First-principles data

Q: What does DFT (r2SCAN) give for an H atom (neighbours In at 1.91 Å (which has 5 O), In at 1.96 Å (5 O); nearest O at 2.85 and 2.86 Å) at an O vacancy holding one H (charge +1; as H on metal; the missing O was bonded to 2 In and 1 Zn; nearest metals In at 2.1 Å, In at 2.1 Å, Zn at 2.7 Å, Zn at 3.6 Å and Zn at 3.6 Å) in amorphous InGaZnO4 of low density (5.53 g/cm³) (remark: such values missed their lab check, which had only other elements; a learned potential made the glass)?
A: The ²H QCC (C_Q) is 0.059 MHz and the EFG asymmetry parameter η is 0.13.